Simulation summary

gamma′-Fe4C [No. 221], FM state
functional: DFT (LDA)
electronic DOS in a window of about ±0.4 eV centered on the Fermi energy: 1.087 states/eV per atom
spin polarization near the Fermi level: -37.87 %
maximum spin magnetic moment on a single atom: 2.984 Bohr magnetons

indium(II) telluride (InTe) [No. 194], at p = 2 GPa
functional: PBE+D4
Hill-averaged shear modulus G_H: 16.45 GPa
Young's modulus (Voigt–Reuss–Hill average): 42.92 GPa
elastic stiffness constant C11: 63.32 GPa
elastic stiffness constant C12: 26.09 GPa
elastic stiffness constant C13: 21.96 GPa

hafnium germanate (HfGeO4) [No. 166], fixed HfZrO4 cell
functional: DFT-HSE06
calculated lowest direct band-gap energy E_dir: 2.914 eV

Co4Cu [Cm], -3% uniaxial strain along [100], other dimensions held
functional: DFT-PBEsol
magnetic moment per atom: 1.22 μB per atom

Cu3PbO4 [No. 8], fixed Sn3PbO4 cell
functional: DFT (LDA)
electronic DOS in a window of about ±0.2 eV centered on the Fermi energy: 0.852 states/eV per atom
maximum spin magnetic moment on a single atom: 0.032 Bohr magnetons

BaSrPdO3 [No. 44], at p = 6 GPa
functional: HSE06@PBE
calculated E_gap: 2.15 eV

NiBNP [No. 187], biaxially strained by +1.2% in the (0001) plane
functional: DFT (LDA)
V/N: 12.6 A^3/atom

Zn3InAlO6 [No. 160], under uniaxial strain of +1.5% in the [11-20] direction
functional: SevenNet-0 (machine-learned potential)
V/N: 12.0 A^3/atom

nickel(IV) oxide (NiO2), ultrathin sheet, ε_biax = +1.5% in plane
functional: PW91
remark: without LO-TO splitting
ω_max(Γ): 625 cm-1

Sn3SiGe4 [R3]
functional: DFT-PBEsol
electronic DOS in a window of about ±0.2 eV centered on the Fermi energy: 0.334 states/eV per atom

Mn3Co3Ge2 [No. 38]
functional: DFT-PBE
V/N: 11.8 A^3/atom

InGaPAs [No. 160]
functional: DFT-PBE
remark: without LO-TO splitting
ω_max(Γ): 325 cm-1